Calculated properties

* Cu2F6Sn (P-31m): SevenNet-0 (machine-learned potential) (remark: doubtful: the cell is unstable against strain in DFT) second-order elastic constant C11 64.50 GPa, second-order elastic constant C12 74.59 GPa, second-order elastic constant C13 64.93 GPa, second-order elastic constant C33 101.1 GPa, second-order elastic constant C44 -17.91 GPa
* InZnAs (F-43m), on the lattice of LiZnAs: SevenNet-l3i5 (machine-learned potential) second-order elastic constant C11 142.0 GPa, second-order elastic constant C12 183.8 GPa, second-order elastic constant C44 -37.97 GPa
* AlNb2Zr3 (R32): PET-OMat-S (machine-learned potential) second-order elastic constant C11 -379.1 GPa, second-order elastic constant C12 608.0 GPa, second-order elastic constant C13 88.56 GPa, second-order elastic constant C33 174.5 GPa, second-order elastic constant C44 18.80 GPa
* Ca2AuInO4 (P4/mmm): MACE-MPA-0 (machine-learned potential) second-order elastic constant C11 216.2 GPa, second-order elastic constant C12 159.1 GPa, second-order elastic constant C13 5.88 GPa, second-order elastic constant C33 123.6 GPa, second-order elastic constant C44 -1.20 GPa
* EuTe2Zn (R-3m): MACE-MPA-0 (machine-learned potential) second-order elastic constant C11 41.29 GPa, second-order elastic constant C12 46.13 GPa, second-order elastic constant C13 31.21 GPa, second-order elastic constant C33 79.63 GPa, second-order elastic constant C44 4.23 GPa
* Br2N2VY (R3m): PET-OMAD-S+D3(BJ) (machine-learned potential) second-order elastic constant C11 102.0 GPa, second-order elastic constant C12 98.96 GPa, second-order elastic constant C13 25.04 GPa, second-order elastic constant C33 71.81 GPa, second-order elastic constant C44 15.88 GPa
* Se2Zn (Pa-3), lattice fixed to that of CdSe2: PET-OMAD-S (machine-learned potential) (remark: doubtful: a control may not isolate what it is meant to, or may not be quite as described) second-order elastic constant C11 21.86 GPa, second-order elastic constant C12 27.91 GPa, second-order elastic constant C44 27.30 GPa
* In (Pm-3m): PET-MAD-S 1.6 (machine-learned potential) second-order elastic constant C11 84.50 GPa, second-order elastic constant C12 21.06 GPa, second-order elastic constant C44 -2.13 GPa
* Na2O (Pn-3m): LDA (remark: doubtful: the cell is unstable against strain in DFT) second-order elastic constant C11 30.01 GPa, second-order elastic constant C12 36.79 GPa, second-order elastic constant C44 14.53 GPa
* O2SnZn (P4mm): PBE+D3(BJ) (remark: doubtful: the cell is unstable against strain in DFT) second-order elastic constant C11 90.62 GPa, second-order elastic constant C12 83.85 GPa, second-order elastic constant C13 9.58 GPa, second-order elastic constant C33 20.40 GPa, second-order elastic constant C44 -5.14 GPa
* LaScB4C4 (P4/m): MACE-MPA-0 (machine-learned potential) second-order elastic constant C11 506.2 GPa, second-order elastic constant C12 276.3 GPa, second-order elastic constant C13 72.80 GPa, second-order elastic constant C33 227.9 GPa, second-order elastic constant C44 -5.75 GPa
* Ag2S6TiW (R3): MACE-MPA-0 (machine-learned potential) second-order elastic constant C11 65.07 GPa, second-order elastic constant C12 70.37 GPa, second-order elastic constant C13 32.95 GPa, second-order elastic constant C33 70.30 GPa, second-order elastic constant C44 -17.73 GPa
* fluorite H2Hf: SevenNet-l3i5 (machine-learned potential) (remark: doubtful: the cell is unstable against strain in DFT) second-order elastic constant C11 110.1 GPa, second-order elastic constant C12 160.1 GPa, second-order elastic constant C44 0.83 GPa
* S2YbZn (R-3m): MACE-MPA-0 (machine-learned potential) second-order elastic constant C11 92.68 GPa, second-order elastic constant C12 77.31 GPa, second-order elastic constant C13 53.81 GPa, second-order elastic constant C33 116.5 GPa, second-order elastic constant C44 14.99 GPa
* AsBeCu (P6_3/mmc): PBEsol (remark: doubtful) second-order elastic constant C11 -95.36 GPa, second-order elastic constant C12 474.9 GPa, second-order elastic constant C13 83.34 GPa, second-order elastic constant C33 138.8 GPa, second-order elastic constant C44 3.86 GPa
* CaCl2H2Rb2 (P4/mmm): SevenNet-l3i5+D3(BJ) (machine-learned potential) (remark: doubtful: the cell is unstable against strain in DFT) second-order elastic constant C11 37.11 GPa, second-order elastic constant C12 17.39 GPa, second-order elastic constant C13 -0.24 GPa, second-order elastic constant C33 17.43 GPa, second-order elastic constant C44 -1.80 GPa
* Li2O (Pn-3m): PBEsol (remark: doubtful: the cell is unstable against strain in DFT) second-order elastic constant C11 47.55 GPa, second-order elastic constant C12 56.25 GPa, second-order elastic constant C44 31.78 GPa
* LaSi2 (P4_332): r2SCAN (remark: doubtful: the cell is unstable against strain in DFT) second-order elastic constant C11 -57.42 GPa, second-order elastic constant C12 152.0 GPa, second-order elastic constant C44 21.08 GPa
* Al (Im-3m): PBE (remark: doubtful: the cell is unstable against strain in DFT) second-order elastic constant C11 47.59 GPa, second-order elastic constant C12 82.00 GPa, second-order elastic constant C44 36.96 GPa
* C2TaV (P6_3mc): LDA (remark: doubtful: the cell is unstable against strain in DFT) second-order elastic constant C11 303.5 GPa, second-order elastic constant C12 331.3 GPa, second-order elastic constant C13 132.1 GPa, second-order elastic constant C33 389.2 GPa, second-order elastic constant C44 99.83 GPa
* PbSn (Fm-3m), lattice fixed to that of SnSb: PET-OMat-S (machine-learned potential) second-order elastic constant C11 130.1 GPa, second-order elastic constant C12 22.50 GPa, second-order elastic constant C44 -0.21 GPa
* Pb3Te4Zn (R-3m): PET-MAD-S 1.6 (machine-learned potential) second-order elastic constant C11 45.39 GPa, second-order elastic constant C12 45.03 GPa, second-order elastic constant C13 31.69 GPa, second-order elastic constant C33 68.47 GPa, second-order elastic constant C44 20.34 GPa
* Nb3Sn (Pm-3m): PET-MAD-S 1.6 (machine-learned potential) (remark: doubtful: the cell is unstable against strain in DFT) second-order elastic constant C11 142.7 GPa, second-order elastic constant C12 147.2 GPa, second-order elastic constant C44 72.29 GPa
* purple plague (Al2Au) (Fm-3m): EAM (force field) second-order elastic constant C11 48.80 GPa, second-order elastic constant C12 72.59 GPa, second-order elastic constant C44 -35.83 GPa